Simulation summary

DFT-r2SCAN gives the La-Rh-Ga compound La2Rh2Ga3 (C2/m) an absorption cross section per unit volume of a small sphere in water from 400 to 700 nm of 16 μm²/μm³ and an absorption cross section per unit volume of a small sphere in water from 700 to 1350 nm of 5.8 μm²/μm³.
DFT-HSE06 gives La2HfSe5 (Pnma) a calculated minimum vertical gap between the valence and conduction bands of 1.42 eV, a calculated E_g^SOC of 1.31 eV and a calculated smallest same-k valence-to-conduction gap with SOC of 1.31 eV.